- Sn2BiTe [R-3m]: r2SCAN+rVV10 formation enthalpy -0.05 eV atom⁻¹
- La2Mo2C3 [C2/m]: r2SCAN volume per atom 16.5 Å³/atom
- K2Cu2Te5 [Cmcm]: r2SCAN+rVV10 elongation of the equilibrium crystal habit 1.14, Wulff shape flatness 1.068, percentage of total facet area from the dominant form in the equilibrium morphology 30 %, ⟨γ⟩_Wulff 0.39 J/m2, formation energy at a particle size of 5 nm -0.419 eV atom⁻¹, sphericity of the Wulff shape 0.96
- Hg3Sb2As4 [C2/c], (2 0 -1) face: r2SCAN+rVV10 (remark: perhaps lowered by a distortion) surface energy 0.46 J/m2
- TlIn2GaTe4 [I222]: HSE06 volume per atom 32.5 Å³/atom
- Zr31CdGa16 [Fmm2]: r2SCAN crystal density 6.90 g cm⁻³, decomposition energy (negative if stable) 21 meV/atom, E_coh per atom 5.15 eV atom⁻¹, density of states at the Fermi level 0.80 per eV per atom
- Zn2Sn2AsP3 [C2], (20-1) surface: r2SCAN (remark: may be polar) surface energy 0.94 J/m2
- potassium tetraperoxoniobate [I-42m]: r2SCAN+rVV10 theoretical energy band gap 3.29 eV
- Mg3Zn12GeTe16 [I-4m2], (1 0 0) face: r2SCAN surface energy 0.29 J/m2
- Bi3Ni4ScO12 [P1]: r2SCAN+U+rVV10 formation enthalpy -1.49 eV atom⁻¹
- Y2Bi2O7 [P21]: r2SCAN total magnetic moment per atom 0.00 μB per atom
- Hg2CdTe2S [Cmc21], F interstitial (F_i): r2SCAN+rVV10 ΔV on adding one F atom -3.4 Å3, change in total magnetic moment of the cell on adding one F atom 0.00 Bohr magnetons
- 3R-copper aluminum oxide: r2SCAN crystal density 5.14 g cm⁻³, E_coh per atom 5.58 eV atom⁻¹; vs expt.: density = 5.104 g/cm³ (rhombohedral, X-ray)
- ZnBe2S3 [Cc], (3 3 -1) face: r2SCAN surface energy 0.63 J/m2
- TiSi29N40 [Pm]: r2SCAN K_0 250 GPa
- LiTbCu2P2 [P-3m1]: r2SCAN (remark: 4f moments left out) total magnetic moment per atom 0.00 μB per atom